First-principles data

According to rMS-RPBEl, the (100) facet of orthorhombic intermetallic Sr2Cu2Zn (Immm, orthorhombic) (8.5 Å film) (remark: doubtful: it includes the strain energy of another functional's geometry) has a specific surface energy of 0.66 J/m^2.